subsurface F interstitial at the Al-terminated NiAl(100) surface, weakest-bound F at 10.6 atoms/nm² (7/cell), most stable subsurface site at depth ≤ 2.15 Å, others still adsorbed by rev-vdW-DF2 (remark: this method missed its lab check on pure metals; reference state: metastable, as a structure with a displaced host atom lies lower) → ΔE vs. F(ads) 1.82 eV